DFT results

Hf₂InN (space group R3m, No. 160); LAK (remark: doubtful: it includes the strain energy of another functional's geometry); formation energy from the elements -1.03 eV atom⁻¹
YSc2Te3 (space group P-3m1); r2SCAN meta-GGA; formation energy from the elements -1.36 eV atom⁻¹
ordered In₀.₇₅Ga₀.₂₅Te₀.₂₅S₀.₇₅ (space group Pm, No. 6); MS-PBEl (remark: doubtful: it includes the strain energy of another functional's geometry); formation energy from the elements -0.39 eV atom⁻¹
LaAuZn (space group Pnma); HSE06 hybrid DFT; formation energy from the elements -0.70 eV atom⁻¹
Cu₂In₂SnSb (space group R3m, No. 160); HSE06 hybrid DFT; formation energy from the elements 0.00 eV atom⁻¹
Sr₂CoCuP₂ (space group P6̄m2, No. 187); DFT-LDA (remark: doubtful: it includes the strain energy of another functional's geometry); formation energy from the elements -0.79 eV atom⁻¹
TlAgMnSnCl6 (space group R3); r2SCAN meta-GGA; formation energy from the elements -1.14 eV atom⁻¹
ordered Cs₀.₆Na₀.₄Cl₀.₆I₀.₂Br₀.₂ (space group I4̄m2, No. 119); r2SCAN+D4 (remark: doubtful: it includes the strain energy of another functional's geometry); formation energy from the elements -2.00 eV atom⁻¹
Ca2Fe2Ge2C (space group C2/m); r2SCAN meta-GGA (remark: doubtful: it includes the strain energy of another functional's geometry); formation energy from the elements -0.29 eV atom⁻¹
NiVO4 (space group C2/m); DFT (PBEsol) (remark: doubtful); formation energy from the elements -1.68 eV atom⁻¹
YScGe (space group I4/mmm, No. 139); DFT-LDA (remark: doubtful: it includes the strain energy of another functional's geometry); formation energy from the elements -0.81 eV atom⁻¹
RhPdNi2Si2 (space group P4mm); DFT-LDA (remark: doubtful: it includes the strain energy of another functional's geometry); formation energy from the elements -0.74 eV atom⁻¹
ordered Zr₀.₅Ti₀.₂₅Hf₀.₂₅S₂ (space group P3̄m1, No. 164); PET-OMat-S (machine-learned potential) (remark: doubtful: it includes the strain energy of another functional's geometry); formation energy from the elements -1.47 eV atom⁻¹
AgAu₃In₄O₈ (space group R3̄m, No. 166); BLYP (remark: doubtful: it includes the strain energy of another functional's geometry); formation energy from the elements -1.03 eV atom⁻¹
Cu₂TeBr₆ (space group R3̄, No. 148); HSE06+D3(BJ); formation energy from the elements -0.55 eV atom⁻¹
P₄Se₂S₃ (space group C2/c, No. 15); PBEsol+D3 (remark: doubtful: it includes the strain energy of another functional's geometry); formation energy from the elements -0.06 eV atom⁻¹